Ga4Se3Te in #156, -1% (0001) biaxial strain; PET-MAD-S 1.6+D3(BJ) (machine-learned potential); wavenumber of the lowest-lying optical phonon at the Brillouin zone centre (negative if imaginary) 18.38 cm^-1